First-principles data

SiH2OCH3(ads) → SiHOCH3(ads) + H(ads) on Si-terminated TaSi2(10-12) / rev-vdW-DF2 (remark: not checked against measurements; the surface itself rearranges) / reaction energy at infinite separation of the adsorbed species -0.08 eV
(100) germanium with a 2×1 dimer reconstruction and every dimer atom singly H-terminated, etch step (*Ge)GeH3 + H(g) → *Ge• + GeH4(g) (H• breaking the last Ge-Ge back bond; once the site has reacted with 2 H2), 1.28 nm² cell / r²SCAN+rVV10 (remark: not checked against measurements; may include the relief of strain in an etched pit) / E(separated products) − E(separated reactants) -1.40 eV / energy of reaction from infinitely separated reactants to surface-bound products prior to desorption -1.67 eV / energy required to desorb the volatile reaction product 0.26 eV
amorphous Si2N2O with 1.7 NH2, 3.4 OH and 3.4 NH per nm², reaction O-H* + Si3H8 → O-SiH2(SiH3)* + SiH4, 1.18 nm² cell / optB88-vdW//r²SCAN+rVV10 (remark: not checked against measurements; its edge-sharing tetrahedra may be unusually reactive; one patch of a glass that a learned potential made; the slab has a lower form) / reaction energy to the adsorbed products, relative to the separated reactants -1.35 eV / ΔE, separated reactants → separated products -1.27 eV / reaction energy for desorption of the gaseous product 0.08 eV
clean Pt(111), reaction Mo(CO)6 → Mo(CO)5* + CO*, 1.07 nm² cell / r²SCAN+rVV10 (remark: not checked against measurements; its electronic state is in doubt) / adsorbed-product state energy with respect to the isolated reactants (with annealing of the surface) -3.94 eV
surface reaction CH2CHCC_ads → CHCHCC_ads + H_ads on RhAl(110), Al/Rh termination / r²SCAN+rVV10//rev-vdW-DF2 (remark: not checked against measurements) / reaction energy at infinite separation of the adsorbed species -0.17 eV
the reaction CH3C(O)CHC(CH2)O* → CH3C(CH)O* + CH2CO* on Cu(111) / r²SCAN+rVV10//rev-vdW-DF2 (remark: not checked against measurements) / reaction energy at infinite separation of the adsorbed species 1.51 eV
non-crystalline SiO2 with 4.1 surface OH per nm², reaction O-H* + O-AlCl2* → (O)2AlCl* + HCl (later ligand exchange; following O-H* + AlCl3 → O-AlCl2* + HCl; the grafted Al is bonded to one O and one OH of the surface), 1.45 nm² cell / rev-vdW-DF2//r²SCAN+rVV10 (remark: not checked against measurements; one patch of a glass that a learned potential made; other bonds change too) / reaction energy to the separated products 1.70 eV / surface reaction energy excluding product desorption 0.91 eV / energy cost of desorbing the gaseous product from the surface 0.80 eV
loss of one H from BH2OC(CF3)(CHC(CF3)(O))* to form BHOC(CF3)(CHC(CF3)(O))* and H* on iridium (211) / optB88-vdW//rev-vdW-DF2 (remark: not checked against measurements; a bond is so stretched that an adsorbate may be little more than its pieces) / reaction energy at infinite separation of the adsorbed species -0.71 eV